DFT results

| compound | case | theory | remark | transition-state energy relative to that on the clean surface, both referenced to the gas phase [eV] |
|---|---|---|---|---|
| the reaction MoCl* → Mo* + Cl* on Mo(110) precovered with 14.3 Si per nm² | 1.12 nm² cell | r²SCAN+rVV10//rev-vdW-DF2 | the same calculation in rev-vdW-DF2 missed its lab check on clean surfaces' barriers; the barrier may be too high, as the path starts above the reactants' lowest state; the surface itself rearranges | 0.01 |
| reaction Rh(acac)(cod)* → Rh(CH3C(O)CHC(CH2)O)(cod)* + H* on Rh(111) precovered with 2.5 CH3 per nm² | 1.57 nm² cell, acac: acetylacetonate, cod: 1,5-cyclooctadiene | r²SCAN+rVV10//rev-vdW-DF2 | the same calculation in rev-vdW-DF2 missed its lab check on clean surfaces' barriers; the search may have missed a lower arrangement of the layer; the slab's lower magnetic state isn't used | 0.48 |